With LDA, we obtain for a neutral O vacancy in rutile germania (Ge-rich case, periodic cell with 24 atoms) (remark: doubtful: it includes the strain energy of another functional's geometry) a defect formation enthalpy ΔH_f of 2.12 eV.
Calculations on a neutral H interstitial in La2BiO2 [I4/mmm] (25-atom cell, from the pure elements) with SevenNet-l3i5 (machine-learned potential) yield a defect formation enthalpy ΔH_f of 0.67 eV.
Calculations on neutral Al on the Ni site in Ni2Al5 [C2/m] (Ni-rich case, periodic cell with 28 atoms) with PBEsol yield a defect formation enthalpy ΔH_f of 2.13 eV.
With PBEsol, we obtain for a neutral B vacancy in NaPt3B [P6/mmm] (30-atom cell, from the pure elements) a defect formation enthalpy ΔH_f of 1.97 eV.
Calculations on a neutral Te vacancy (next to 1 Cd and 3 Zn) in Cd2ZnSeTe2 [P3m1] (24-atom cell, μ_i = μ_i(pure element)) with PBE+D4 yield a defect formation enthalpy ΔH_f of 2.85 eV.
Calculations on neutral As on the In site (next to 2 As and 2 Sb) in ordered In0.5Al0.25Ga0.25As0.75Sb0.25 [Pm] (32-atom cell, μ_i = μ_i(pure element)) with MACE-MPA-0 (machine-learned potential) yield a defect formation enthalpy ΔH_f of 0.98 eV.
Calculations on a neutral N vacancy (next to 3 Al and 3 Sc) in ordered Sc0.4In0.2Al0.4N [R-3m] (40-atom cell, μ_i = μ_i(pure element)) with PBEsol yield a defect formation enthalpy ΔH_f of 4.22 eV.
Calculations on neutral S on the Bi site in sodium bismuth sulfide [R-3m] (28-atom cell, μ_i = μ_i(pure element)) with SevenNet-0+D3(BJ) (machine-learned potential) yield a defect formation enthalpy ΔH_f of 2.31 eV.
Calculations on neutral Al on the In site in MgInAlO4 [R3m] (28-atom cell, μ_i = μ_i(pure element)) with revPBE+D3 (remark: doubtful: it includes the strain energy of another functional's geometry) yield a defect formation enthalpy ΔH_f of -3.07 eV.
With PET-OMat-S (machine-learned potential), we obtain for a neutral W vacancy in WMoCSi [P3m1] (36-atom cell, μ_i = μ_i(pure element)) a defect formation enthalpy ΔH_f of 2.32 eV.
Calculations on a neutral Ba vacancy in rhombohedral double perovskite Ba2BiTaO6 (40-atom cell, μ_i = μ_i(pure element)) with r²SCAN (remark: doubtful: it includes the strain energy of another functional's geometry) yield a defect formation enthalpy ΔH_f of 7.23 eV.
With PET-MAD-S 1.6 (machine-learned potential), we obtain for a neutral Al-on-Zr antisite in C14 ZrAl2 [P63/mmc] (36-atom cell, Al-rich) a defect formation enthalpy ΔH_f of 0.17 eV.
Calculations on neutral S on the Se site (site 1 of 4) in WSSe [Cm] (24-atom cell, μ_i = μ_i(pure element)) with vdW-DF2 (remark: doubtful: it includes the strain energy of another functional's geometry) yield a defect formation enthalpy ΔH_f of -1.19 eV.
With PBEsol, we obtain for a neutral Al vacancy (site 2 of 3) in Al3GaO6 [Cm] (30-atom cell, from the pure elements) a defect formation enthalpy ΔH_f of 12.40 eV.
With MACE-MPA-0+D3(BJ) (machine-learned potential), we obtain for a neutral W vacancy in ordered W0.5Mo0.5STe [P3m1] (24-atom cell, μ_i = μ_i(pure element)) a defect formation enthalpy ΔH_f of 2.10 eV.
Calculations on a neutral He interstitial defect in Nb3S4 [P6_3/m] (S-rich case, periodic cell with 28 atoms) with r²SCAN yield a defect formation enthalpy ΔH_f of 0.01 eV.
Calculations on a neutral Ba vacancy in ordered Ba0.5Sr0.5Hf0.5Ti0.5O3 [F-43m] (40-atom cell, μ_i = μ_i(pure element)) with PBE yield a defect formation enthalpy ΔH_f of 8.14 eV.
With PBEsol, we obtain for a neutral H interstitial defect in ordered Hf0.5Zr0.5GeO4 [I-4] (24-atom cell, μ_i = μ_i(pure element)) (remark: doubtful: it includes the strain energy of another functional's geometry) a defect formation enthalpy ΔH_f of 2.06 eV.
Calculations on a neutral Ge-on-As antisite in a sheet of GeAsSe (24-atom cell, from the pure elements) with PBE yield a defect formation enthalpy ΔH_f of 0.98 eV.
With WC, we obtain for a neutral Li interstitial in layered LiCoO2 [R-3m] (28-atom cell, from the pure elements) (remark: doubtful: it includes the strain energy of another functional's geometry) a defect formation enthalpy ΔH_f of 1.51 eV.
Calculations on a neutral Al vacancy in hcp aluminum (72-atom cell, μ_i = μ_i(pure element)) with PW91 (remark: doubtful: it includes the strain energy of another functional's geometry) yield a defect formation enthalpy ΔH_f of 0.42 eV. Experimentally, Al (fcc, Fm-3m) has a vacancy formation energy of 0.66 eV (monovacancy, quenching).
With PBEsol, we obtain for a neutral Se vacancy (site 6 of 9) in Cd10SSe9 [P1] (40-atom cell, from the pure elements) a defect formation enthalpy ΔH_f of 2.70 eV.
With SevenNet-l3i5 (machine-learned potential), we obtain for a neutral N vacancy (site 3 of 3) in Zr6CN5 [P2/m] (24-atom cell, from the pure elements) a defect formation enthalpy ΔH_f of 3.27 eV.
Calculations on a neutral O vacancy in silver(I) oxide [P4_2/nnm] (Ag-rich chemical potentials, 24 atoms per supercell, biaxial ε_∥ = +1.5% in (001)) with r2SCAN+D4 (remark: doubtful: it includes the strain energy of another functional's geometry) yield a defect formation enthalpy ΔH_f of 0.18 eV.